Within r²SCAN ΔSCF on HSE06 geometries, a Zn atom (bonded to 3 O at 1.86 to 1.92 Å; 1.3 Å from the defect's centre; 1.5 Å into the amorphous In3GaZn2O8 from the interface) at an O vacancy with added 2 H (charge +4; 0.3 Å into the amorphous In3GaZn2O8 from the interface) in a stack of non-crystalline HfO2 layer over a non-crystalline In3GaZn2O8 underlayer (remark: atoms' shifts narrowly missed their lab check; one small model of the interface; includes a wider rearrangement of the stack; the passivant doesn't stay bonded at the defect) is found to have a Zn 2p CLS vs. the same atom with the defect absent of 1.80 eV.
Within r²SCAN ΔSCF, a Zn atom (with a share of the trapped electrons; neighbours O at 1.85, 1.85 and 1.99 Å; nearest metal Ga at 2.83 Å; 2.65 Å from the defect) at an O vacancy (charge 0; the missing O was bonded to 4 Zn; nearest metals Zn at 1.6 Å, Zn at 1.8 Å, Zn at 1.9 Å, Zn at 2.6 Å and Ga at 3.5 Å) in amorphous 1:3:6 indium-gallium-zinc oxide (remark: not checked against measurements; a learned potential made the glass) is found to have a Zn 2p XPS binding energy shift vs. the mean over Zn atoms in the defect-free film of 0.43 eV.
Within r²SCAN ΔSCF, a Zn atom (neighbours O at 1.89, 1.95, 1.99 and 2.06 Å; nearest metal Ga at 2.82 Å) in amorphous oxide of Ga and Zn in the atomic ratio 1:1 (pristine structure from quench run 8) (remark: not checked against measurements; a learned potential made the glass) is found to have a Zn 2p XPS binding energy shift vs. the mean over Zn atoms in the defect-free film of 0.04 eV.
A Zn atom (neighbours O at 1.93, 2.06, 2.08 and 2.10 Å; H at 1.68 Å; nearest metal Ga at 2.96 Å; 1.68 Å from the defect) at an O vacancy holding one H (charge -1; as H on metal; the missing O was bonded to 2 Ga and 1 Zn; nearest metals Ga at 1.5 Å, Ga at 1.5 Å, Zn at 2.1 Å, Zn at 3.5 Å and Zn at 3.6 Å) in amorphous In-Ga-Zn oxide (In:Ga:Zn = 1:4:1) was studied in HSE06 ΔSCF on r²SCAN geometries (remark: not checked against measurements; a learned potential made the glass; metals trap two of the electrons, and in HSE06 such forms are almost never as stable as charge +1; without the cell's charged background, about 0.2 eV higher per unit of positive charge), where its Zn 2p XPS binding energy shift vs. the mean over Zn atoms in the defect-free film equals -0.68 eV.
Within r²SCAN ΔSCF, a Zn atom (with a share of the trapped electrons; neighbours O at 2.05, 2.05 and 2.08 Å; nearest metal Ga at 2.59 Å; 1.52 Å from the defect) at an O vacancy with one H 2.4 Å away (charge -1; as H on metal; the missing O was bonded to 1 Ga and 2 Zn; the metals nearest to the vacant site are Zn at 1.5 Å, Ga at 1.6 Å, Zn at 1.6 Å, Zn at 3.5 Å and Ga at 3.6 Å) in amorphous InGaZnO4 of low density (5.24 g/cm³) (remark: not checked against measurements; a learned potential made the glass; metals trap two of the electrons, and in HSE06 such forms are almost never as stable as charge +1; without the cell's charged background, about 0.2 eV higher per unit of positive charge) is found to have a Zn 2p XPS binding energy shift vs. the mean over Zn atoms in the defect-free film of -0.11 eV.
A Zn atom (neighbours O at 1.98, 2.02 and 2.05 Å; H at 1.63 Å; nearest metal Ga at 2.90 Å; 1.63 Å from the defect) at interstitial H (charge -1; as H on metal; nearest metals Zn at 1.6 Å, Ga at 1.8 Å, In at 3.1 Å, In at 3.3 Å and In at 3.3 Å) in amorphous 3:1:1 indium-gallium-zinc oxide was studied in r²SCAN ΔSCF (remark: not checked against measurements; a learned potential made the glass; usually not the lowest form at this charge; without the cell's charged background, about 0.2 eV higher per unit of positive charge), where its Zn 2p XPS binding energy shift vs. the mean over Zn atoms in the defect-free film equals 0.06 eV.
A Zn atom (with a share of the trapped electrons; neighbours O at 1.96, 2.00 and 2.05 Å; nearest metal Ga at 2.49 Å; 1.58 Å from the defect) at an O vacancy (charge 0; the missing O was bonded to 2 Ga and 1 Zn; nearest metals Ga at 1.5 Å, Ga at 1.6 Å, Zn at 1.6 Å, Zn at 3.7 Å and Ga at 3.8 Å) in amorphous oxide of Ga and Zn in the atomic ratio 2:1 was studied in LAK ΔSCF on r²SCAN geometries (remark: not checked against measurements; a learned potential made the glass), where its Zn 2p XPS binding energy shift vs. the mean over Zn atoms in the defect-free film equals 0.37 eV.
Within HSE06 ΔSCF, a Zn atom (bonded to 4 O at 2.00 to 2.05 Å; bonded to the added O; 5.9 Å into the amorphous InGa3Zn2O8 from the interface) at interstitial O (charge -2; 6.5 Å into the amorphous InGa3Zn2O8 from the interface) in a stack of non-crystalline Al2O3 layer over a non-crystalline InGa3Zn2O8 underlayer (remark: atoms' shifts narrowly missed their lab check; one small model of the interface; includes a wider rearrangement of the stack; atoms move off their sites) is found to have a Zn 2p CLS vs. the same atom with the defect absent of -0.39 eV.